We ran PBEsol on tetragonal Zr3Pt4P4 (I-42m) and found that its conduction-band effective mass is 0.22 mₑ.
We ran HSEsol on tetragonal Sr2CaNBi (P4/mmm) and found that its conduction-band effective mass is 0.11 mₑ.